| Formula | Symmetry | System | Theory | Remark | Result |
|---|---|---|---|---|---|
| Na$_2$LaInSe$_4$ | P2/m | - | PBEsol | - | hole mass (harmonic mean over directions) 0.319 m_e; shear modulus (Hill average) 21.07 GPa; Young's modulus (Hill average) 53.39 GPa; Poisson's ratio (Hill average) 0.267; longitudinal speed of sound in a polycrystal 3.663 km/s |
| In$_4$B$_3$P$_7$ | Imm2 | at p = 3 GPa | PBEsol | doubtful: the gap is so narrow that the bands may be inverted | hole mass (harmonic mean over directions) 0.196 m_e |
| WSTe | P2/m | - | rVV10 | - | formation energy -0.2 eV per atom |
| V3Rh3Co2 | Immm | at 12 GPa | PET-OMat-S (machine-learned potential) | - | volume 12 Å³ per atom |